| Crystal | System | Theory | Remark | Molecular ΔE_ads (negative for binding) [eV] |
|---|---|---|---|---|
| bare TiN(100) slab | tricarbonyl(cycloheptatriene)molybdenum adsorbed on a full inhibitor layer of pyridine (bound by pyridine → C5H4N* + ½ H2; 4.5 per nm²), less one molecule per cell,, in-plane cell area 1.78 nm² | optB88-vdW//r2SCAN+rVV10 | not checked against measurements; its electronic state is in doubt | -0.75 |